Relaxed structures from a DFT study of these cases:
- a Si dangling bond (backed by two N and one O) with added NH2 near the interface of Si2N2O on Si(001)
- a Si dangling bond (backed by two N and one O) near the interface of Si2N2O on Si(001)

They can include metastable forms and reference structures, such as a clean host or a free molecule. Learned potentials proposed many of the starting structures, and made any amorphous part.

A periodic cell (H9N51O25Si161), relaxed in r2SCAN:
246
Lattice="11.5491 0 0 0 11.5491 0 -0.0578 0.2343 28.0609" pbc="T T T"
O 7.365 7.46 0.1
N 11.274 0.275 0.208
N 3.485 3.333 0.417
Si 9.488 3.926 0.733
Si 6.503 11.46 0.707
Si 5.892 7.621 0.843
Si 1.346 0.366 0.901
Si 1.379 7.787 0.902
Si 9.654 0.102 1.017
Si 5.088 3.7 0.96
Si 10.492 7.814 0.997
Si 2.047 4.036 1.163
Si 1.887 9.829 2.038
Si 5.801 1.801 2.125
Si 9.634 5.879 2.09
Si 5.945 9.619 2.112
Si 5.585 5.717 2.192
Si 9.495 2.074 2.265
Si 9.75 9.671 2.264
Si 1.659 2.099 2.431
Si 1.926 6.001 2.37
Si 7.647 5.819 3.45
Si 3.885 9.756 3.385
Si 3.796 1.917 3.499
Si 7.607 1.991 3.612
Si 11.481 5.787 3.608
Si 7.777 9.608 3.577
Si 0.088 9.75 3.623
Si 11.34 2.039 3.749
Si 3.827 5.935 3.697
Si 3.827 0.042 4.894
Si 3.831 3.884 4.874
Si 7.666 3.943 4.905
Si 7.682 7.7 4.925
Si 11.535 7.77 4.929
Si 3.861 7.898 4.925
Si 7.695 11.574 4.918
Si 11.508 0.075 5.02
Si 11.476 3.949 5.05
Si 1.925 0.067 6.302
Si 5.756 0.055 6.263
Si 1.927 3.892 6.275
Si 5.74 3.939 6.257
Si 9.543 3.936 6.34
Si 9.606 7.747 6.307
Si 1.924 7.782 6.284
Si 5.767 7.8 6.307
Si 9.576 11.588 6.342
Si 5.765 2.006 7.611
Si 1.942 5.821 7.619
Si 5.735 5.84 7.645
Si 1.927 1.993 7.655
Si 9.585 1.992 7.667
Si 9.591 5.836 7.697
Si 1.902 9.695 7.665
Si 5.766 9.72 7.672
Si 9.58 9.671 7.695
Si -0.014 1.993 8.999
Si 3.853 2.017 8.997
Si 7.662 2 9.015
Si 0.016 5.793 8.989
Si 3.826 5.811 9.022
Si 7.654 5.827 9.031
Si -0.014 9.683 9.03
Si 3.835 9.708 9.028
Si 7.662 9.713 9.062
Si 0.016 7.713 10.329
Si 3.834 7.747 10.34
Si -0.007 0.087 10.369
Si 3.847 0.12 10.371
Si 7.669 0.113 10.41
Si 0.005 3.89 10.402
Si 3.828 3.896 10.422
Si 7.67 3.894 10.414
Si 7.653 7.755 10.364
Si 9.624 7.715 11.639
Si 1.925 0.155 11.728
Si 1.93 7.747 11.703
Si 5.732 7.714 11.715
Si 9.623 11.646 11.729
Si 5.739 0.119 11.777
Si 1.906 3.886 11.82
Si 5.747 3.87 11.795
Si 9.621 3.881 11.763
Si 9.639 9.643 12.945
Si 1.923 9.732 12.958
Si 5.713 9.667 12.989
Si 5.763 5.801 13.12
Si 9.587 5.845 13.059
Si 1.94 5.857 13.122
Si 9.669 1.971 13.179
Si 1.907 1.986 13.268
Si 5.737 2 13.26
Si 7.686 9.534 14.209
Si 3.794 9.683 14.342
Si 0.014 9.809 14.276
Si 11.506 5.968 14.387
Si 7.751 1.929 14.533
Si 3.873 5.778 14.518
Si 7.693 5.764 14.473
Si -0.019 2.024 14.689
Si 3.811 1.975 14.715
Si 7.687 11.358 15.599
Si 7.613 7.738 15.733
Si 3.8 7.784 15.719
Si -0.012 7.975 15.656
Si 0.02 4.167 15.849
Si 7.843 3.879 15.909
Si 3.826 11.428 15.91
Si 11.454 11.479 15.933
Si 3.84 3.983 16.105
Si 9.572 8.206 16.905
Si 5.877 10.681 16.901
Si 1.867 7.837 17.059
Si 5.669 8.159 17.07
Si 1.846 11.091 17.235
Si 9.394 11.108 17.176
Si 5.938 3.655 17.253
Si 9.759 4.403 17.324
Si 1.819 4.613 17.326
N 1.919 9.422 17.941
O 9.332 0.989 18.025
N 1.698 6.276 18.013
N 9.126 9.574 18.054
N 6.147 2.182 18.282
H 10.091 3.335 18.288
O 5.341 7.242 18.436
O 1.511 3.486 18.497
Si 9.783 6.567 18.459
N 1.96 0.65 18.578
Si 6.218 0.484 18.731
N 6.354 4.676 18.651
N 8.279 7.141 19.098
Si 1.746 2.183 19.427
Si 5.526 5.955 19.435
Si 8.908 1.424 19.52
Si 6.698 3.247 19.537
Si 8.321 8.837 19.481
N 11.038 7.037 19.63
Si 1.693 9.425 19.643
N 4.914 11.213 19.596
Si 3.366 0.331 19.653
Si 1.126 6.528 19.666
N 7.545 0.452 19.894
N 3.404 2.03 19.948
H 7.937 6.66 19.925
O 6.835 9.365 19.932
N 8.3 2.987 20.005
N 4.125 5.114 19.995
O 0.122 9.643 20.016
N 2.133 7.878 20.3
O 10.166 1.091 20.479
N 2.609 10.58 20.525
Si 4.141 3.389 20.661
Si 10.871 8.398 20.703
Si 5.535 10.001 20.746
N 1.338 5.294 20.782
O 6.287 6.452 20.845
N 0.825 2.457 20.934
O 5.737 3.105 20.858
N 9.255 8.789 20.943
Si 3.002 5.442 21.234
N 4.748 8.576 21.433
Si 7.519 0.316 21.612
Si 10.918 1.931 21.66
Si 8.508 3.221 21.723
Si 1.333 3.873 21.781
Si 3.094 8.103 21.76
O 10.12 3.377 21.863
N 3.056 3.848 21.859
N 6.05 11.111 21.998
Si 5.923 7.437 22.113
H 7.795 4.416 22.154
O -0.005 8.177 22.168
Si 2.44 10.792 22.177
N 8.715 10.95 22.377
N 8.056 1.742 22.521
N 3.067 6.565 22.502
Si 8.704 9.275 22.491
O 1.116 11.564 22.578
N 7.188 8.456 22.749
O 3.648 11.648 22.749
N 2.547 9.258 22.892
Si 5.161 0.287 23.238
N 10.788 1.271 23.278
Si 9.154 0.686 23.448
N 5.203 1.997 23.404
H 6.088 2.487 23.41
N 0.828 4.233 23.459
N 5.382 6.396 23.482
H 6.799 8.811 23.624
Si 11.106 8.04 23.72
O 7.944 6.048 23.855
N 10.54 6.465 23.897
N 9.762 9.112 23.93
Si 0.92 0.886 24.003
N 2.263 2.049 23.999
Si 3.779 5.94 23.98
Si 3.912 2.578 24.312
N 3.524 4.279 24.406
Si 11.326 5.079 24.439
Si 2.235 9.275 24.532
Si 1.921 3.605 24.642
Si 6.535 5.993 24.625
Si 9.216 5.933 24.799
N 0.903 8.198 24.804
N 5.407 11.347 24.854
N 8.498 11.552 24.948
N 9.861 4.341 25.009
N 1.639 10.866 24.979
H 5.297 10.39 25.159
O 6.535 4.504 25.266
Si 9.271 10.059 25.294
N 3.193 6.741 25.41
O 0.425 1.229 25.573
O 3.485 9.251 25.628
H 0.836 10.598 25.557
H 2.288 11.304 25.634
O 6.484 7.184 25.749
N 0.575 5.597 25.924
Si 1.498 6.981 25.882
N 4.121 2.071 26.005
Si 5.396 0.969 26.111
N 6.818 1.968 26.198
O 8.947 6.682 26.221
O 8.212 9.207 26.199
O 10.553 10.615 26.178
N 1.709 3.368 26.346
Si 8.181 0.962 26.405
N 9.645 1.79 26.422
Si 9.704 3.476 26.461
Si 10.913 0.66 26.593
Si 6.845 3.647 26.634
Si 7.756 7.717 26.613
Si 3.56 7.931 26.615
Si 2.941 2.481 27.167
Si 0.776 4.457 27.265
N 8.333 3.967 27.391
N 1.997 7.722 27.371
O 5.41 11.63 27.488
O 5.731 4.244 27.599
H 10.041 8.19 27.642
N 10.773 3.969 27.699
O 4.73 8.037 27.691
O 2.346 1.047 27.763
N 8.093 0.246 28.037

A periodic cell (H9N51O25Si161), relaxed in r2SCAN:
246
Lattice="11.5491 0 0 0 11.5491 0 -0.0578 0.2343 28.0609" pbc="T T T"
O 7.352 7.464 0.101
N 11.257 0.265 0.197
N 3.465 3.347 0.385
Si 9.47 3.93 0.709
Si 6.486 11.464 0.681
Si 1.325 0.376 0.891
Si 5.071 3.704 0.934
Si 5.882 7.614 0.853
Si 1.358 7.795 0.9
Si 9.636 0.106 1.004
Si 10.469 7.822 0.987
Si 2.031 4.049 1.141
Si 1.869 9.839 2.029
Si 5.778 1.805 2.102
Si 9.614 5.882 2.074
Si 5.927 9.626 2.096
Si 9.478 2.081 2.247
Si 5.573 5.709 2.19
Si 9.728 9.678 2.255
Si 1.639 2.113 2.414
Si 1.908 6.007 2.361
Si 7.634 5.819 3.443
Si 3.868 9.763 3.373
Si 3.776 1.925 3.482
Si 7.587 1.996 3.591
Si 11.46 5.791 3.595
Si 7.756 9.615 3.566
Si 0.068 9.759 3.612
Si 11.321 2.05 3.734
Si 3.81 5.938 3.688
Si 3.808 0.051 4.879
Si 3.813 3.889 4.864
Si 7.649 3.943 4.894
Si 7.663 7.705 4.912
Si 11.516 7.776 4.915
Si 3.844 7.904 4.912
Si 7.676 11.583 4.903
Si 11.489 0.085 5.007
Si 11.456 3.955 5.039
Si 5.738 0.064 6.25
Si 5.723 3.945 6.245
Si 1.906 0.076 6.289
Si 1.909 3.898 6.263
Si 9.524 3.94 6.33
Si 1.906 7.79 6.27
Si 5.749 7.807 6.295
Si 9.587 7.755 6.294
Si 9.557 11.597 6.328
Si 1.909 2 7.644
Si 5.747 2.014 7.6
Si 1.925 5.829 7.606
Si 5.718 5.846 7.633
Si 9.568 1.998 7.658
Si 9.573 5.843 7.684
Si 1.885 9.703 7.651
Si 5.748 9.728 7.658
Si 9.562 9.679 7.681
Si 3.836 2.024 8.986
Si 7.644 2.008 9.004
Si 11.518 2.001 8.988
Si -0.001 5.801 8.976
Si 3.809 5.819 9.01
Si 7.636 5.836 9.019
Si 3.817 9.717 9.015
Si 7.645 9.722 9.049
Si 11.518 9.692 9.016
Si -0.001 7.722 10.316
Si 3.818 7.756 10.327
Si 3.83 0.128 10.359
Si 7.652 0.121 10.399
Si 11.525 0.095 10.358
Si -0.012 3.898 10.39
Si 3.811 3.904 10.41
Si 7.653 3.902 10.402
Si 7.635 7.764 10.351
Si 9.607 7.725 11.626
Si 9.607 0.105 11.717
Si 1.909 0.164 11.717
Si 5.715 7.723 11.703
Si 1.913 7.756 11.69
Si 5.722 0.128 11.766
Si 1.889 3.895 11.808
Si 5.73 3.879 11.783
Si 9.604 3.89 11.751
Si 1.908 9.74 12.947
Si 9.622 9.653 12.934
Si 9.571 5.854 13.046
Si 5.698 9.676 12.979
Si 5.747 5.811 13.108
Si 1.924 5.866 13.11
Si 5.721 2.01 13.249
Si 9.653 1.98 13.167
Si 1.891 1.995 13.256
Si 7.671 9.544 14.2
Si 3.778 9.692 14.331
Si -0.002 9.819 14.264
Si 11.49 5.978 14.374
Si 7.735 1.939 14.522
Si 3.857 5.788 14.507
Si 7.678 5.775 14.461
Si 3.795 1.985 14.704
Si 11.514 2.035 14.677
Si -0.026 7.984 15.643
Si 7.672 11.369 15.59
Si 7.601 7.748 15.724
Si 3.786 7.794 15.708
Si 0.005 4.179 15.837
Si 7.829 3.89 15.897
Si 3.811 11.439 15.898
Si 11.44 11.489 15.921
Si 3.823 3.994 16.094
Si 9.561 8.215 16.897
Si 5.861 10.693 16.892
Si 1.851 7.847 17.046
Si 5.656 8.172 17.058
Si 5.923 3.667 17.24
Si 1.831 11.103 17.224
Si 9.381 11.119 17.166
Si 9.746 4.414 17.312
Si 1.802 4.626 17.316
N 1.902 9.431 17.927
O 9.325 1 18.013
N 1.682 6.289 18.004
N 9.114 9.585 18.043
N 6.136 2.195 18.269
H 10.079 3.344 18.274
O 5.33 7.257 18.425
O 1.49 3.498 18.486
Si 9.773 6.576 18.454
N 1.946 0.662 18.566
N 6.342 4.69 18.636
Si 6.204 0.498 18.721
N 8.267 7.152 19.087
Si 1.733 2.196 19.414
Si 5.516 5.969 19.421
Si 8.899 1.441 19.506
Si 6.688 3.262 19.522
Si 8.312 8.847 19.471
Si 3.35 0.344 19.646
N 11.024 7.045 19.632
Si 1.671 9.433 19.627
N 4.9 11.227 19.589
Si 1.114 6.54 19.659
N 7.536 0.468 19.88
N 3.392 2.047 19.929
H 7.923 6.672 19.914
O 6.828 9.379 19.922
N 8.289 3.003 19.991
N 4.115 5.129 19.981
O 0.1 9.65 19.999
N 2.116 7.893 20.297
O 10.158 1.114 20.467
N 2.58 10.59 20.507
Si 4.13 3.404 20.645
Si 10.859 8.409 20.703
Si 5.527 10.013 20.733
O 5.726 3.119 20.843
N 1.332 5.303 20.769
O 6.275 6.465 20.833
N 0.822 2.464 20.93
N 9.241 8.794 20.936
Si 2.994 5.458 21.222
N 4.738 8.589 21.413
Si 7.519 0.331 21.598
Si 10.907 1.954 21.654
Si 8.499 3.237 21.709
O 10.11 3.402 21.846
Si 1.329 3.885 21.77
N 3.053 3.865 21.849
Si 3.084 8.121 21.756
N 6.049 11.125 21.985
H 7.781 4.431 22.141
Si 5.91 7.451 22.101
O -0.012 8.214 22.172
Si 2.427 10.795 22.158
N 8.717 10.964 22.356
N 8.053 1.756 22.508
N 3.053 6.582 22.491
Si 8.688 9.289 22.479
O 1.085 11.515 22.606
O 3.633 11.718 22.64
N 7.174 8.467 22.739
N 2.576 9.28 22.908
Si 5.137 0.329 23.185
N 10.788 1.298 23.27
Si 9.155 0.699 23.434
N 5.189 2.033 23.382
H 6.08 2.512 23.41
N 0.816 4.267 23.44
N 5.369 6.41 23.471
H 6.805 8.786 23.636
Si 11.095 8.088 23.726
O 7.935 6.066 23.855
N 10.537 6.506 23.906
N 9.73 9.126 23.923
Si 0.943 0.886 23.999
N 2.245 2.091 23.964
Si 3.761 5.964 23.971
Si 3.898 2.614 24.292
N 3.507 4.306 24.401
Si 11.315 5.107 24.424
Si 1.902 3.634 24.624
Si 6.519 5.989 24.611
Si 2.246 9.322 24.557
Si 9.209 5.958 24.799
N 0.884 8.283 24.828
N 5.313 11.373 24.81
N 2.007 11.034 24.912
H 2.966 11.395 24.864
N 8.468 11.56 24.925
N 9.855 4.362 24.995
H 5.301 10.405 25.102
O 6.519 4.491 25.232
Si 9.223 10.059 25.287
N 3.162 6.749 25.4
O 0.424 1.117 25.562
O 3.495 9.229 25.658
O 6.452 7.153 25.76
N 0.565 5.622 25.91
Si 1.474 7.019 25.876
H 1.82 11.129 25.907
N 4.099 2.088 25.983
Si 5.373 0.982 26.086
N 6.802 1.968 26.174
O 8.929 6.698 26.221
O 8.133 9.208 26.16
O 10.48 10.577 26.206
N 1.665 3.361 26.32
Si 8.173 0.971 26.385
N 9.652 1.781 26.39
Si 9.701 3.471 26.436
Si 10.89 0.6 26.577
Si 6.832 3.648 26.609
Si 7.721 7.715 26.608
Si 3.549 7.907 26.628
Si 2.912 2.489 27.143
Si 0.758 4.473 27.245
N 8.323 3.958 27.362
N 1.982 7.718 27.377
O 5.401 11.629 27.453
O 5.724 4.251 27.578
H 10.015 8.206 27.634
N 10.758 3.979 27.68
O 4.712 7.995 27.709
O 2.325 1.056 27.751
N 8.078 0.259 28.019

A periodic cell (H9N51O25Si161), relaxed in HSE06:
246
Lattice="11.5491 0 0 0 11.5491 0 -0.0578 0.2343 28.0609" pbc="T T T"
O 7.339 7.475 0.095
N 11.257 0.262 0.197
N 3.469 3.34 0.395
Si 9.481 3.931 0.721
Si 6.493 11.479 0.685
Si 1.322 0.375 0.893
Si 5.874 7.618 0.851
Si 1.353 7.79 0.905
Si 9.64 0.112 1.003
Si 5.069 3.698 0.953
Si 10.465 7.821 1.011
Si 2.037 4.044 1.145
Si 1.862 9.837 2.034
Si 5.781 1.804 2.123
Si 9.615 5.879 2.092
Si 5.925 9.633 2.096
Si 5.57 5.713 2.198
Si 9.484 2.081 2.255
Si 9.727 9.685 2.263
Si 1.641 2.111 2.418
Si 1.907 6.004 2.366
Si 3.865 9.766 3.375
Si 3.776 1.923 3.49
Si 7.631 5.819 3.453
Si 7.593 1.998 3.603
Si 11.463 5.79 3.604
Si 7.753 9.617 3.57
Si 0.067 9.76 3.619
Si 11.325 2.05 3.742
Si 3.808 5.941 3.695
Si 3.806 0.05 4.886
Si 3.813 3.889 4.868
Si 7.65 3.946 4.904
Si 7.662 7.707 4.917
Si 11.515 7.776 4.92
Si 3.842 7.909 4.917
Si 7.676 11.583 4.91
Si 11.491 0.085 5.014
Si 11.459 3.955 5.048
Si 1.906 0.076 6.296
Si 5.737 0.065 6.255
Si 1.911 3.898 6.27
Si 5.721 3.945 6.251
Si 9.525 3.942 6.338
Si 1.905 7.792 6.275
Si 5.747 7.809 6.3
Si 9.586 7.756 6.298
Si 9.557 11.597 6.334
Si 5.746 2.014 7.605
Si 1.924 5.831 7.61
Si 5.716 5.848 7.637
Si 1.909 2.001 7.65
Si 9.567 1.998 7.663
Si 9.572 5.845 7.689
Si 1.883 9.704 7.657
Si 5.747 9.729 7.663
Si 9.562 9.68 7.686
Si 3.835 2.025 8.991
Si 7.643 2.008 9.008
Si 11.517 2.001 8.993
Si -0.002 5.801 8.98
Si 3.808 5.82 9.014
Si 7.634 5.836 9.024
Si 3.815 9.718 9.019
Si 11.516 9.692 9.021
Si 7.643 9.723 9.052
Si -0.002 7.722 10.319
Si 3.816 7.758 10.329
Si 3.829 0.129 10.363
Si 7.65 0.121 10.403
Si 11.523 0.095 10.362
Si -0.014 3.899 10.394
Si 3.808 3.905 10.414
Si 7.651 3.902 10.406
Si 7.634 7.765 10.355
Si 9.606 7.725 11.629
Si 9.605 0.105 11.721
Si 1.907 0.164 11.72
Si 5.713 7.727 11.705
Si 1.911 7.756 11.693
Si 5.72 0.129 11.769
Si 1.887 3.895 11.812
Si 5.727 3.88 11.786
Si 9.602 3.89 11.754
Si 1.907 9.74 12.949
Si 9.622 9.652 12.937
Si 9.568 5.855 13.048
Si 5.696 9.678 12.983
Si 5.742 5.815 13.107
Si 1.921 5.867 13.113
Si 9.651 1.98 13.17
Si 1.888 1.994 13.259
Si 5.718 2.01 13.251
Si 7.67 9.546 14.2
Si 3.776 9.69 14.334
Si -0.002 9.819 14.267
Si 11.487 5.98 14.377
Si 7.731 1.942 14.522
Si 3.854 5.789 14.507
Si 7.672 5.78 14.458
Si 3.792 1.982 14.705
Si 11.511 2.033 14.68
Si -0.03 7.986 15.646
Si 7.668 11.369 15.591
Si 3.781 7.793 15.711
Si 7.599 7.753 15.723
Si 0 4.178 15.839
Si 7.82 3.897 15.892
Si 3.807 11.433 15.901
Si 11.438 11.486 15.926
Si 3.82 3.992 16.09
Si 9.555 8.223 16.9
Si 5.859 10.687 16.894
Si 1.846 7.844 17.052
Si 5.655 8.168 17.056
Si 5.92 3.66 17.243
Si 1.832 11.096 17.234
Si 9.377 11.119 17.166
Si 9.733 4.427 17.302
Si 1.8 4.623 17.317
N 1.9 9.427 17.933
O 9.322 0.993 18.02
N 1.678 6.286 18.006
N 9.113 9.588 18.041
N 6.134 2.19 18.269
H 10.043 3.355 18.266
O 5.337 7.243 18.415
O 1.497 3.486 18.478
Si 9.771 6.585 18.453
N 1.954 0.655 18.576
N 6.336 4.679 18.638
Si 6.202 0.495 18.725
N 8.269 7.16 19.087
Si 1.737 2.193 19.419
Si 5.513 5.962 19.419
Si 8.894 1.437 19.51
Si 6.683 3.252 19.524
Si 8.316 8.854 19.469
N 11.024 7.042 19.631
Si 1.675 9.426 19.632
N 4.902 11.225 19.592
Si 3.352 0.339 19.652
Si 1.113 6.537 19.66
N 7.53 0.469 19.884
N 3.391 2.041 19.938
H 7.915 6.682 19.908
O 6.833 9.387 19.923
N 8.287 2.999 19.99
N 4.114 5.121 19.981
O 0.109 9.642 20.01
N 2.119 7.885 20.299
O 10.153 1.115 20.47
N 2.592 10.577 20.514
Si 4.128 3.404 20.645
Si 10.861 8.403 20.704
Si 5.533 10.017 20.738
O 5.722 3.115 20.842
N 1.335 5.3 20.769
O 6.267 6.463 20.829
N 0.819 2.466 20.928
N 9.246 8.801 20.932
Si 2.994 5.458 21.22
N 4.742 8.593 21.416
Si 7.519 0.33 21.601
Si 10.906 1.951 21.652
Si 8.5 3.228 21.706
O 10.109 3.396 21.844
Si 1.33 3.884 21.774
Si 3.089 8.123 21.753
N 3.053 3.866 21.851
N 6.049 11.128 21.991
H 7.783 4.419 22.143
Si 5.908 7.448 22.098
O -0.024 8.199 22.176
Si 2.432 10.79 22.164
N 8.712 10.961 22.362
N 8.058 1.75 22.507
N 3.069 6.582 22.484
Si 8.688 9.287 22.476
O 1.097 11.527 22.597
N 7.177 8.46 22.732
O 3.639 11.703 22.658
N 2.57 9.272 22.91
Si 5.141 0.327 23.198
N 10.793 1.29 23.263
Si 9.16 0.696 23.431
N 5.188 2.029 23.395
H 6.075 2.513 23.407
N 0.812 4.266 23.443
N 5.372 6.411 23.475
H 6.807 8.78 23.625
Si 11.089 8.086 23.73
O 7.938 6.056 23.864
N 10.535 6.507 23.927
N 9.728 9.129 23.922
Si 0.944 0.886 23.993
N 2.243 2.095 23.969
Si 3.763 5.965 23.969
Si 3.893 2.615 24.297
N 3.503 4.309 24.402
Si 11.316 5.106 24.432
Si 1.9 3.638 24.629
Si 6.523 6 24.619
Si 2.239 9.317 24.558
Si 9.207 5.956 24.813
N 0.877 8.282 24.83
H 2.96 11.391 24.841
N 5.324 11.379 24.823
N 2.003 11.033 24.898
N 8.479 11.571 24.929
N 9.86 4.367 25.011
H 5.29 10.416 25.123
O 6.519 4.516 25.267
Si 9.225 10.066 25.286
N 3.159 6.762 25.392
O 0.421 1.104 25.554
O 6.456 7.18 25.748
O 3.478 9.235 25.669
N 0.582 5.611 25.908
Si 1.473 7.019 25.873
H 1.819 11.135 25.891
N 4.1 2.095 25.987
Si 5.382 0.998 26.088
N 6.812 1.98 26.176
O 8.919 6.701 26.229
O 8.143 9.214 26.162
O 10.476 10.578 26.21
N 1.667 3.354 26.324
Si 8.181 0.98 26.39
N 9.66 1.786 26.399
Si 9.709 3.475 26.451
Si 10.89 0.598 26.577
Si 6.843 3.655 26.626
Si 7.72 7.727 26.608
Si 3.539 7.91 26.63
Si 2.912 2.487 27.15
Si 0.766 4.469 27.247
N 8.335 3.957 27.379
N 1.974 7.712 27.379
O 5.41 11.655 27.46
O 5.741 4.236 27.611
N 10.765 3.985 27.691
O 4.699 7.988 27.712
H 10.003 8.191 27.66
O 2.323 1.057 27.758
N 8.082 0.27 28.023
